Calculated properties

- InBiO4 (Cmcm): HSE06 hybrid DFT (remark: doubtful: the cell is unstable against strain in DFT) compression modulus 59 GPa
- CsPO2 (P3121): r2SCAN meta-GGA compression modulus 15 GPa
- ordered Hf0.25Ti0.75S2 (C2/m): MACE-MPA-0 (machine-learned potential) (remark: doubtful: it relaxed to a cell whose proportions differ from the given one's by over 8%) compression modulus 78 GPa
- LiLa2CuO2S2 (P-4m2): GGA-PBEsol compression modulus 84 GPa
- Be2Ag4SiGeS8 (Amm2): PET-MAD-S 1.6 (machine-learned potential) compression modulus 67 GPa
- Mg2PbCl6 (P-31m): HSE06 hybrid DFT compression modulus 37 GPa
- NiPt5Cu4 (P4/mmm): PET-OMat-S (machine-learned potential) compression modulus 190 GPa
- Y3Ru2In (P4/mmm): GGA-PBEsol compression modulus 92 GPa